Simulation summary

2H-CdI2 in P-3m1 was studied in LDA, where its effective mass of electrons equals 0.43 m_e. zirconium tetrabromide in P2/c was studied in LDA, where its effective mass of electrons equals 2.18 m_e.